First-principles data

With r2SCAN+rVV10, we obtain for one H atom on free-standing monolayer 1H-WSe2 with one Se vacancy in the upper face (at the transition state for passing through) (remark: the highest hop lies on one face, not in the crossing) a harmonic wavenumber of the guest with the sheet held still (highest mode) of 2214 cm-1 and a harmonic wavenumber of the guest with the sheet held still (2nd highest mode) of 351 cm-1.